DFT results

Q: What does evGW0@PBEsol give for WMoSe2Te2 (Cm)?
A: The calculated bandgap is 1.20 eV.

Q: What does DFT-PBEsol give for the (11-20) surface of BaAu2Sn (R-3m) (11.9 Å film)?
A: The calculated bandgap is 0.00 eV.

Task: estimate the MS1 result for hexagonal Ti$_2$NiAl$_3$ (P6$_3$/mmc, hexagonal).
Answer: calculated bandgap 0.00 eV

Q: What does MS-PBEl give for the (0 0 1) surface plane of monoclinic TaW$_4$Mo (P2$_1$/m, monoclinic) (15.5 Å film)?
A: The calculated bandgap is 0.00 eV.

Task: estimate the optB88-vdW result for orthorhombic SrRhZn (Pnma, orthorhombic).
Answer: calculated bandgap 0.00 eV

Q: What does PBEsol+DMFT give for a thin film exposing the (10$\bar{1}$0) face of Ti$_2$Sn (about 8 Å thick, with Si for the outermost Sn)?
A: The calculated bandgap is 0.00 eV.

Q: What does DFT (r2SCAN) give for tetragonal NbNi$_6$In (P4/mmm, tetragonal)?
A: The calculated bandgap is 0.00 eV.

Q: What does hybrid DFT (HSE06) give for the (0 0 1) surface plane of tetragonal Sr$_4$Ag (I4/m, tetragonal) (8.1 Å film)?
A: The calculated bandgap is 0.00 eV.

Q: What does optB86b-vdW give for the (1 0 1) surface plane of tetragonal CaMnSb$_2$ (P4/nmm, tetragonal) (11.9 Å film) (remark: not the ground state)?
A: The calculated bandgap is 0.00 eV.

Q: What does hybrid DFT (HSE06) give for monoclinic MnPtSe$_2$S$_2$ (P2/m, monoclinic) (remark: not the ground state)?
A: The calculated bandgap is 0.00 eV.

Task: estimate the DFT (r2SCAN) result for monoclinic SnGe$_4$STe$_4$ (Cm, monoclinic).
Answer: calculated bandgap 0.41 eV

Task: estimate the hybrid DFT (HSE06) result for the (1 0 1) surface plane of tetragonal Nb$_4$WSi$_3$ (I4/mcm, tetragonal) (11.2 Å film).
Answer: calculated bandgap 0.00 eV